Simulation summary

When the reaction Si2H6(g) + Cl* → SiH3* + SiH3Cl(g) (exchange with a surface group; the two bonds swap partners) at a surface Si atom on Si(001)-(2×1):Cl (2.36 nm² slab cell) is calculated with ωB97M-V//r²SCAN+rVV10 (remark: not checked against measurements), the energy barrier measured from the adsorbed state is 2.37 eV, the ETS − E(separated reactants) is 2.12 eV and the reverse barrier from the adsorbed products is 2.54 eV. We ran RPBE//r²SCAN+rVV10 on the reaction N-SiH(NMe2)2* + H → N-SiH(NMe2)(NMeCH2)* + H2 (hydrogen abstraction by a radical; following N-H* + SiH(NMe2)3 → N-SiH(NMe2)2* + HNMe2; the grafted Si is bonded to one NH of the surface) on β-Si3N4(0001) with 6.0 NH2 and 6.0 NH per nm² (1.50 nm² cell) (remark: not checked against measurements) and found that its energy barrier measured from the adsorbed state is -0.02 eV, its ETS − E(separated reactants) is -0.02 eV, its reverse barrier from the adsorbed products is 0.61 eV and its Ea,overall incl. desorption (largest energy increase from any state to a later one) is 0.01 eV. We ran r²SCAN+rVV10 on the reaction O-H* + SiH2I2 → O-SiHI2* + H2 (first ligand exchange) on (101) surface of α-cristobalite SiO2 with 4.9 Q³ silanols per nm² (periodic cell with a 1.63 nm² cross section) (remark: this method missed its lab check on barriers) and found that its reaction barrier with respect to the adsorbed initial state is 1.44 eV, its barrier height measured from the separated reactants is 0.91 eV, its reverse barrier from the adsorbed products is 2.21 eV and its overall ΔE‡ including the desorption step (greatest rise from any state to any that follows it) is 1.44 eV. We ran rev-vdW-DF2//r²SCAN+rVV10 on the reaction MoO2Cl* + H2 → MoHO2* + HCl on TiN(111), with a full layer of O in the places of the next N, and H on one O in three, carrying the product of O-H* + MoO2Cl2 → O-MoO2Cl* + HCl (lateral cell area: 0.93 nm²) (remark: not checked against measurements; a structure isn't fully relaxed; includes a surface proton's move) and found that its reaction barrier from the adsorbed state is 1.42 eV. We ran r²SCAN+rVV10 on the reaction SiH2Cl2(g) → SiH2Cl* + Cl* (dissociative adsorption) at two bonded surface atoms (bare Ge and bare Ge) on Si(110) surface with its remaining dangling bonds terminated by H (1.25 nm² slab cell) (remark: this method missed its lab check on barriers) and found that its energy barrier measured from the adsorbed state is 0.37 eV, its ETS − E(separated reactants) is -0.01 eV, its reverse barrier height Eb,rev is 1.62 eV and its overall energy barrier (largest rise from any state to a later one) is 0.37 eV. When the reaction O-Hf(NEtMe)3* + H2O → O-Hf(NEtMe)2(OH)* + HNEtMe (co-reactant's ligand exchange; following O-H* + Hf(NEtMe)4 → O-Hf(NEtMe)3* + HNEtMe; the grafted Hf is bonded to two O and one OH of the surface) on monoclinic HfO2(001) with a bridging hydroxyl coverage of 7.6 OH/nm² (1.06 nm² slab cell) is calculated with rev-vdW-DF2//r²SCAN+rVV10 (remark: r2SCAN+rVV10 missed its lab check on barriers; a higher saddle may lie on the way; the barrier may be largely the molecule's release from another site), the energy barrier measured from the adsorbed state is 0.92 eV, the ETS − E(separated reactants) is 0.07 eV and the reverse barrier from the adsorbed products is 1.00 eV. We ran HSE06-D3(BJ)//r²SCAN+rVV10 on the reaction C2H2(g) → C2H2* (addition to dangling bonds; one C atom bonds to the bare site) at a bare C atom on otherwise H-terminated diamond (111) surface (neighbouring C atom carrying H, lateral cell area 0.88 nm²) (remark: r2SCAN+rVV10 missed its lab check on barriers) and found that its energy barrier measured from the adsorbed state is 0.35 eV, its ETS − E(separated reactants) is 0.11 eV, its reverse barrier height Eb,rev is 1.22 eV and its overall energy barrier (largest rise from any state to a later one) is 0.35 eV. When the reaction Al-O + H2S → Al-SH + H-O of one molecule with one Al-O bond in glassy Al2O3 (for the bond with the lowest-lying transition state identified) is calculated with r²SCAN on r²SCAN+rVV10 geometries (remark: barely checked against measurements; a learned potential made the glass; probably about 0.2 eV too low, to judge by coupled cluster on molecules; the search is unsure in glasses with a metal; the molecule may have easier ways to react; the attacked bond doesn't fully break; a higher saddle may lie on the way), the activation energy Ea from the lowest-energy pre-reaction state at the bond is 0.31 eV. We ran rev-vdW-DF2//r²SCAN+rVV10 on the ligand transfer O* + SF4 → O-SF3* + F*, which hands F to a top Zn atom (originally bonded to 3 O) on unmodified (10-10) surface of B4-type (wurtzite) ZnO (lateral cell area of 1.34 nm²) (remark: not checked against measurements) and found that its energy barrier from the adsorbed state is 0.08 eV, its ETS − E_separated reactants is -1.19 eV, its transition-state energy relative to the final state, ETS − EFS is 0.01 eV and its overall barrier (largest rise from any state to a later one) is 0.08 eV.